Calculated properties

formula & case & theory & remark & result \\
\hline
gaseous Ru(CO)(CNMe) & name: carbonyl(methyl isocyanide)ruthenium & CCSD(T)//ωB97X-D3(BJ) & not checked against measurements; a ground state's spin is unsure & VIE 6.85 eV; adiabatic ionization energy 6.57 eV; vertical electron affinity 0.58 eV; electron affinity (adiabatic) 1.04 eV \\
initially bare Cu(100), after adsorbing 11.8 I per nm² & reaction 1/2 I2(g) → I(surface), 1.01 nm² cell & RPBE//r2SCAN+rVV10 & r2SCAN+rVV10 missed its lab check; a rebuilt layer, which a real surface needn't reach & mean energy change of the reaction on going from zero to this coverage -0.55 eV; ΔE$_{r}$ averaged over the coverage interval starting at 7.9 nm⁻² and ending at this coverage 0.04 eV \\
bare NiSi(010), in the setting Pnma, whose b is the shortest axis & Cl atom (bonded to W, and to Si of the surface; one of 2 alike) of intact adsorbed WOCl4, coverage 0.89 per nm² & r2SCAN ΔSCF on r2SCAN+rVV10 geometries & not checked against measurements; the thin slab distorts; the surface is metastable, as it has a lower form; at best metastable, as a reacted form is lower & Cl 2p3/2 binding energy shift relative to Cl bonded to W in gas-phase WOCl$_{4}$ (work function of the adsorbate-free surface added) -2.14 eV; initial-state term of ΔE$_{B}$(Cl 2p3/2) relative to Cl attached to W in WOCl$_{4}$ gas, after adding the work function Φ of the adsorbate-free surface 0.05 eV; electronic relaxation part of the work-function-corrected chlorine 2p3/2 XPS shift vs. Cl attached to W in WOCl$_{4}$ vapour (Φ of the adsorbate-free surface added) -2.19 eV \\
amorphous InGaZnO4 of low density (5.24 g/cm³) & - & HSE06 hybrid DFT & a learned potential made the glass & fraction of the lowest unoccupied orbital localized on In 23 %; fraction of the lowest unoccupied orbital localized on Ga 11 %; fraction of the lowest unoccupied orbital localized on Zn 14 %; fraction of the lowest unoccupied orbital localized on O 52 % \\